Calculations on a (010) slab of indium gold zirconium telluride InAuZrTe$_{3}$ (#63) (film thickness 14.9 Å) with SG4 yield a work function of 3.94 eV. Calculations on the calcium tantalum niobium oxide CaTa$_{2}$NbO$_{8}$ (#8) with MACE-MPA-0 (machine-learned potential) yield a S-wave velocity of the polycrystalline material of 2.295 km/s and a Debye temperature from elastic constants of 314.1 K. Calculations on a (100) slab of nickel tin arsenide Ni$_{8}$SnAs$_{2}$ (#2) (film thickness 4.1 Å) with r2SCAN yield a density of states within about 0.2 eV of the Fermi energy of 0.833 states/eV per atom. Calculations on Sr$_{6}$Y$_{3}$CdAg$_{5}$ intermetallic (#65) (closely spaced dopants) with HSE06 (remark: doubtful: it includes the strain energy of another functional's geometry) yield a pair binding energy (negative = bound) of -0.021 eV.